crystal	symmetry	system	method	distance from the Er atom to its nearest neighbour, O (charge -1) [Å]	displacement of the Er atom from the lattice site (charge -1) [Å]	distance from the Er atom to its nearest neighbour, O (charge -2) [Å]	displacement of the Er atom from the lattice site (charge -2) [Å]
rhombohedral YOF	R-3m, No. 166	Er dopant on an Y site (Er_Y)	r2SCAN meta-GGA	2.23	0.07	2.22	0.13